According to r2SCAN+rVV10, one Ga atom on a free-standing octahedral (1T) PtS2 monolayer missing one S atom from the upper face and a nearest S atom from the lower face (at the relaxed adatom position) (remark: this method missed its lab check) has a distance from the sheet's mid-plane of 2.25 Å.
At the ωB97M-V//ωB97X-D3(BJ) level, gaseous GeHFCl2 (name: dichlorofluorogermane) (remark: not checked against measurements) shows an adiabatic ionization energy of 11.41 eV, an adiabatic electron affinity of 1.30 eV and an anion vertical detachment energy of 3.27 eV.